DFT results

Task: estimate the WC result for B_Ge (site 4 of 5) in monoclinic SnGe9 (Cm) (1 of 27 replaced).
Answer: electronic DOS in a window of about ±0.4 eV centered on the Fermi energy 0.126 states/eV per atom

Task: estimate the DFT-r2SCAN result for the (010) surface of Ta4Pd (Fmmm) (9.0 Å film).
Answer: average nearest-neighbor distance 2.766 Å, z_max − z_min of the slab's atomic positions 6.741 Å and shortest interatomic distance 2.727 Å

Task: estimate the DFT-r2SCAN result for V_Pt^0 (next to 3 Ni and 9 Pt) in hexagonal Pt3Ni (P-6m2) (36-atom supercell, Pt-rich conditions) (remark: doubtful: the cells may be in different spin or electronic states, so their differences needn't come from the stated change).
Answer: ΔE_f 0.73 eV

Q: What does r²SCAN+rVV10 give for rhombohedral trimanganese silicide (R-3m)?
A: The electronic DOS in a window of about ±0.4 eV centered on the Fermi energy is 0.787 states/eV per atom, the degree of spin polarisation around E_F is -35.61 % and the largest on-site spin moment is 2.481 μ_B.
Experimentally, Mn3Si (DO3, Fm-3m) has an ordered moment of 0.19 μB (for Mn, A,C site).

Task: estimate the PET-OMat-S (machine-learned potential) result for Ni_Zn in triclinic ZnIn2S2Se2 (P1) (1 of 5 replaced).
Answer: substitution energy 1.77 eV

Task: estimate the PBEsol+SOC result for monoclinic HfGe3Si2N8 (C2/m).
Answer: calculated max. energy gap near E_F 0.988 eV and calculated E_LUMO − E_HOMO 0.988 eV

Q: What does optB88-vdW give for V_S^0 (site 3 of 5) in triclinic TiSn3S5Se3 (P1) (24 atoms per supercell, pure elements as reference) (remark: doubtful: it includes the strain energy of another functional's geometry)?
A: The ΔE_f is 1.67 eV.

Q: What does HSE06+D3 give for triclinic Zr2Br3ClI4 (P1)?
A: The calculated band gap E_g is 3.20 eV.

Q: What does DFT-PBEsol give for the (100) surface plane of orthorhombic In5As4Sb (Imm2) (slab thickness = 8.7 Å)?
A: The calculated smallest valence-to-conduction band gap at the same k-point is 0.820 eV.

Task: estimate the r²SCAN+SOC result for Al_Pd^0 (12-fold site) in tetragonal Pd3Al (P4/mbm) (32-atom supercell, Pd-rich conditions) (remark: doubtful: it includes the strain energy of another functional's geometry).
Answer: ΔE_f 1.51 eV

Task: estimate the DFT-r2SCAN result for the (11-20) surface of CoAg2Al2 (R3m) (5.6 Å film).
Answer: E_vac − E_F 4.07 eV

Task: estimate the HSE12 result for the (010) surface of Mg3LaY2Ir3 (Amm2) (12.5 Å film).
Answer: calculated band gap E_g 0.00 eV

Q: What does DFT-PBEsol give for orthorhombic SrS2O (Aea2)?
A: The largest normal-mode wavenumber at the simulation cell's Brillouin-zone center is 646.5 1/cm.

Task: estimate the DFT-r2SCAN result for the (101) surface of VMo (P4/nmm) (10.9 Å film).
Answer: calculated band gap E_g 0.00 eV

Task: estimate the mTASK result for tetragonal lanthanum vanadate (I41/a).
Answer: calculated smallest valence-to-conduction band gap at the same k-point 4.321 eV

Q: What does DFT-PBEsol give for Cl_S in tetragonal Cu2GaAlS4 (I-42m) (1 of 16 replaced)?
A: The calculated E_LUMO − E_HOMO is 0.000 eV.

Task: estimate the GW (G0W0@r²SCAN) result for rhombohedral Mg2Zn5S7 (R3m).
Answer: calculated max. energy gap near E_F 3.831 eV and calculated E_LUMO − E_HOMO 3.831 eV

Task: estimate the HSE12s result for the (110) surface plane of cubic Y2RuCo (Fm-3m) (slab thickness = 7.1 Å).
Answer: electronic DOS in a window of about ±0.2 eV centered on the Fermi energy 0.599 states/eV per atom, degree of spin polarisation around E_F -19.65 % and largest on-site spin moment 1.912 μ_B

Task: estimate the DFT-HSE06 result for Ga_Al in tetragonal Ta4NiAl (P4/mcc) (1 of 4 replaced).
Answer: substitution energy -0.37 eV

Q: What does DFT-r2SCAN give for Ca3MgPd8 (P1)?
A: The electronic DOS in a window of about ±0.4 eV centered on the Fermi energy is 0.492 states/eV per atom.

Q: What does HSE03 give for the (010) surface plane of monoclinic In2GaP2As (Cm) (slab thickness = 4.1 Å)?
A: The E_vac − E_VBM is 5.67 eV.

Task: estimate the DFT-r2SCAN result for the (11-20) surface plane of rhombohedral vanadium(III) sulfide (R-3c) (slab thickness = 11.2 Å).
Answer: degree of spin polarisation around E_F 99.86 % and largest on-site spin moment 1.942 μ_B

Task: estimate the DFT-HSE06 result for the (110) surface plane of cubic Fr2NaFeCl6 (Fm-3m) (slab thickness = 7.3 Å).
Answer: net spin moment 0.50 μ_B/atom

Q: What does r²SCAN+rVV10 give for the (110) surface plane of tetragonal Ni2AgCuIn8 (P422) (slab thickness = 9.3 Å)?
A: The E_vac − E_F is 4.62 eV.

Q: What does PET-OMat-S (machine-learned potential) give for Ag2ZnIn (I4/mmm)?
A: The formation energy from the elements is 0.00 eV per atom.

Q: What does DFT (LDA) give for V_Sn^0 (next to 1 Ge and 3 Sn) in rhombohedral Sn3Ge3Si2 (R3m) (32-site supercell)?
A: The electronic DOS in a window of about ±0.4 eV centered on the Fermi energy is 0.247 states/eV per atom.

Task: estimate the MACE-MPA-0 (machine-learned potential) result for Mo substituting for Au in AuIn2 (Fm-3m) (1 in 8).
Answer: substitution energy 2.38 eV

Q: What does DFT (LDA) give for rhombohedral SrY2Al9 (R-3m)?
A: The electronic DOS in a window of about ±0.4 eV centered on the Fermi energy is 0.449 states/eV per atom.

Task: estimate the DFT-r2SCAN result for the (11-20) surface plane of hexagonal Zr4C2SbS (P-6m2) (slab thickness = 6.8 Å).
Answer: electronic DOS in a window of about ±0.2 eV centered on the Fermi energy 0.516 states/eV per atom

Task: estimate the DFT-HSE06 result for tetragonal MgNiN (P4/mmm) (remark: doubtful).
Answer: net spin moment 0.34 μ_B/atom

Task: estimate the DFT-PBEsol result for Ca4Ag2AuBi (R-3m).
Answer: compression modulus 45 GPa

Task: estimate the TM result for the (110) surface of SrCaPtAu (F-43m) (10.2 Å film) (remark: doubtful).
Answer: electronic DOS in a window of about ±0.2 eV centered on the Fermi energy 0.464 states/eV per atom